DFT-r2SCAN predicts that tetragonal SrLaAgZn (P4mm, no. 99) has an absorption cross section per unit volume of a small sphere in water from 400 to 700 nm of 31 μm²/μm³ and an absorption cross section per unit volume of a small sphere in water from 700 to 1350 nm of 5.8 μm²/μm³.

DFT-r2SCAN predicts that tetragonal NbAu2Zn (P4/mmm, no. 123) has an absorption cross section per unit volume of a small sphere in water from 400 to 700 nm of 19 μm²/μm³ and an absorption cross section per unit volume of a small sphere in water from 700 to 1350 nm of 4.8 μm²/μm³.

r2SCAN+rVV10 gives tetragonal CaAgBi2 (P4/mmm, no. 123) an absorption cross section per unit volume of a small sphere in water from 400 to 700 nm of 23 μm²/μm³ and an absorption cross section per unit volume of a small sphere in water from 700 to 1350 nm of 4.7 μm²/μm³.

DFT-r2SCAN predicts that tetragonal ordered MgHf0.5Zr4.5 (P4/mmm, no. 123) has an absorption cross section per unit volume of a small sphere in water from 400 to 700 nm of 15 μm²/μm³ and an absorption cross section per unit volume of a small sphere in water from 700 to 1350 nm of 4.0 μm²/μm³.

DFT-r2SCAN gives cubic Na3CeF8 (Pm-3m, no. 221) an absorption cross section per unit volume of a small sphere in water from 400 to 700 nm of 0.84 μm²/μm³ and an absorption cross section per unit volume of a small sphere in water from 700 to 1350 nm of 2.7 μm²/μm³.

DFT-r2SCAN predicts that rhombohedral V2AlC (R-3m, no. 166) has an absorption cross section per unit volume of a small sphere in water from 400 to 700 nm of 12 μm²/μm³ and an absorption cross section per unit volume of a small sphere in water from 700 to 1350 nm of 5.4 μm²/μm³.

DFT-r2SCAN gives tetragonal CoNiPd2 (P4/mmm, no. 123) an absorption cross section per unit volume of a small sphere in water from 400 to 700 nm of 15 μm²/μm³ and an absorption cross section per unit volume of a small sphere in water from 700 to 1350 nm of 3.3 μm²/μm³.

DFT-r2SCAN gives orthorhombic YRhIr2B2 (Cmmm, no. 65) an absorption cross section per unit volume of a small sphere in water from 400 to 700 nm of 16 μm²/μm³ and an absorption cross section per unit volume of a small sphere in water from 700 to 1350 nm of 4.2 μm²/μm³.

DFT-r2SCAN gives orthorhombic Zr3TaC4 (Cmmm, no. 65) an absorption cross section per unit volume of a small sphere in water from 400 to 700 nm of 11 μm²/μm³ and an absorption cross section per unit volume of a small sphere in water from 700 to 1350 nm of 11 μm²/μm³.

DFT-r2SCAN gives orthorhombic La2Ag5Al5 (Pmmm, no. 47) an absorption cross section per unit volume of a small sphere in water from 400 to 700 nm of 15 μm²/μm³ and an absorption cross section per unit volume of a small sphere in water from 700 to 1350 nm of 5.6 μm²/μm³.

DFT-r2SCAN predicts that hexagonal Mo2FeNi3 (P63/mmc, no. 194) has an absorption cross section per unit volume of a small sphere in water from 400 to 700 nm of 8.4 μm²/μm³ and an absorption cross section per unit volume of a small sphere in water from 700 to 1350 nm of 2.6 μm²/μm³.

DFT-r2SCAN gives tetragonal LaCo2GeB (I4mm, no. 107) an absorption cross section per unit volume of a small sphere in water from 400 to 700 nm of 15 μm²/μm³ and an absorption cross section per unit volume of a small sphere in water from 700 to 1350 nm of 6.1 μm²/μm³.

DFT-r2SCAN predicts that orthorhombic La2Pt (Pnma, no. 62) has an absorption cross section per unit volume of a small sphere in water from 400 to 700 nm of 24 μm²/μm³ and an absorption cross section per unit volume of a small sphere in water from 700 to 1350 nm of 5.2 μm²/μm³.

DFT-r2SCAN gives tetragonal Ca2YAg3 (P4/mmm, no. 123) an absorption cross section per unit volume of a small sphere in water from 400 to 700 nm of 44 μm²/μm³ and an absorption cross section per unit volume of a small sphere in water from 700 to 1350 nm of 6.4 μm²/μm³.

DFT-r2SCAN gives tetragonal NbRh4Ga5 (P4/mmm, no. 123) an absorption cross section per unit volume of a small sphere in water from 400 to 700 nm of 16 μm²/μm³ and an absorption cross section per unit volume of a small sphere in water from 700 to 1350 nm of 5.3 μm²/μm³.

DFT-r2SCAN gives YTiNi (P4/nmm) an absorption cross section per unit volume of a small sphere in water from 400 to 700 nm of 14 μm²/μm³ and an absorption cross section per unit volume of a small sphere in water from 700 to 1350 nm of 5.4 μm²/μm³.